Computed values

Fe2Rh5Al [Pbam] / r2SCAN / heat of formation -0.4 eV/atom
monoclinic KFeInF6 [C2/c] / r2SCAN+U / heat of formation -2.8 eV/atom
cubic RhIrCuSn [F-43m] / r2SCAN / heat of formation -0.2 eV/atom
tetragonal Pd6CuIn [P4/mmm] / r2SCAN / heat of formation -0.3 eV/atom
tetragonal BaPdAgSb2 [P4/nmm] / r2SCAN+rVV10 / heat of formation -0.7 eV/atom
monoclinic Hf2W3Si4 [P2_1/c] / r2SCAN / heat of formation -0.5 eV/atom
monoclinic Ra2PuO2(PO4)2 [C2/m] / r2SCAN+U / heat of formation -3.0 eV/atom
tetragonal NH4AlCl4 [I4_1/a] / r2SCAN+rVV10 / heat of formation -1.2 eV/atom
orthorhombic Na2Ni3Se4 [Fmmm] / r2SCAN / heat of formation -0.6 eV/atom
tetragonal NaAg3Br4 [I-42m] / r2SCAN+rVV10 / heat of formation -0.7 eV/atom
orthorhombic YMnFe [Imma] / r2SCAN / heat of formation 0.1 eV/atom
NaLuO2 [R-3m] / r2SCAN / heat of formation -3.1 eV/atom
rhombohedral Cs2SrU3S8 [R3m] / r2SCAN+rVV10 / heat of formation -1.8 eV/atom
MoFeSi [Pnma] / r2SCAN / heat of formation -0.3 eV/atom
Y3Mn4Ge4 [Immm] / r2SCAN / heat of formation -0.7 eV/atom
trigonal KMnNpO6 [P312] / r2SCAN / heat of formation -2.3 eV/atom